crystal; space group; method; result
triclinic Fe2BaKBr8; P1; r²SCAN+U+rVV10; "energy above hull 75 meV/atom; density 3.88 g/cm³"
monoclinic Pt4MgP6; C2/c; r2SCAN meta-GGA; "nearest neighbours (P–P) 2.16 Å; nearest neighbours (Pt–P) 2.34 Å; nearest neighbours (Mg–Pt) 2.75 Å"
triclinic C18H20Li2O12; P-1; HSE06 hybrid DFT; "calculated least direct gap 2.41 eV; calculated band gap with spin-orbit coupling 2.38 eV"
monoclinic ZrEuI6; C2/c; r²SCAN+rVV10; "field gradient Vzz (Eu) 2.56 ×10²¹ V/m²; field gradient's asymmetry (Eu) 0.47; quadrupole coupling size (Eu) 56.0 MHz; highest NQR line (Eu) 16.1 MHz; field gradient Vzz (Zr) -1.22 ×10²¹ V/m²; field gradient's asymmetry (Zr) 0.60"